compound & space group & case & method & remark & result \\
\hline
Bi$_{2}$SrO$_{6}$ & No. 162 & biaxially strained by +4.5% in the (10-10) plane, cell otherwise fixed & r2SCAN+SOC & - & E$_{strained}$ − E$_{unstrained}$ 32.34 meV/atom; average in-plane stress (tensile positive) 6.468 GPa \\
Au$_{3}$CaB & No. 187 & - & MACE-MPA-0 (machine-learned potential) & - & heat of formation -0.07 eV per atom \\
Lu$_{2}$Ba$_{3}$O$_{7}$ & No. 139 & at 3 gigapascals & rev-vdW-DF2 & - & calculated electronic band gap 0.00 eV \\
YCuP & P-6m2 & - & SevenNet-0 (machine-learned potential) & - & bulk modulus 78 GPa \\
Ge$_{3}$Si$_{4}$C$_{7}$ & No. 160 & - & PBEsol & - & softest optical mode frequency at q = 0 (negative if unstable) 88.90 cm⁻¹; mean clamped-ion dielectric constant 7.530; orientationally averaged refractive index in the long-wavelength limit 2.744; birefringence (n$_{e}$ − n$_{o}$) 0.053 \\
Cd$_{6}$S$_{2}$Te$_{3}$Se & No. 8 & - & Stillinger-Weber (force field) & - & softest optical mode frequency at q = 0 (negative if unstable) 50.52 cm⁻¹ \\
CdZn$_{5}$Se$_{6}$ & No. 157 & - & Stillinger-Weber (force field) & - & mixing enthalpy with respect to P63mc CdSe and P63mc ZnSe 5.470 meV/atom \\
SrZn2O3 & Immm & -4.5% biaxial strain in the (001) plane & RS-DDH & - & calculated electronic band gap 3.23 eV \\
InScRb$_{2}$Br$_{6}$ & No. 148 & - & r2SCAN & - & V/N 36.8 Å³/atom \\
GeTa$_{3}$C$_{3}$Sn & No. 38 & - & r2SCAN & - & heat of formation 0.28 eV per atom \\
SnTi$_{2}$PbO$_{6}$ & No. 160 & - & HSE06 & doubtful: the cells may differ in a second way, such as a distortion that only some of them made, so their differences needn't come from the stated change; without LO-TO splitting & highest-frequency Γ mode without LO–TO splitting 826 cm⁻¹ \\
Hg3Ga3S3Te2Se & P31m & - & LDA & - & calculated electronic band gap 0.00 eV \\
AuPtW & No. 129 & - & EAM (force field) & doubtful: it relaxed to a cell whose proportions differ from the given one's by over 8% & polycrystalline shear modulus in the Voigt-Reuss-Hill approximation 23.52 GPa; VRH Young's modulus 67.30 GPa; elastic constant C$_{11}$ 207.7 GPa; elastic constant C$_{12}$ 117.7 GPa; elastic constant C$_{13}$ 159.9 GPa; elastic constant C$_{33}$ 166.4 GPa \\
Pt2PdZn4 & I4/mmm & - & PBEsol & - & V/N 15.2 Å³/atom \\
ReKCl$_{6}$ & No. 148 & - & r2SCAN & - & DOS within ~0.2 eV of E$_{F}$ 0.507 states/eV per atom; spin polarization P close to the Fermi level 100 %; largest local spin magnetic moment μ$_{spin}$ 1.415 Bohr magnetons \\
LiAgS & F-43m & - & HSE06 & - & average electron effective mass 0.20 mₑ \\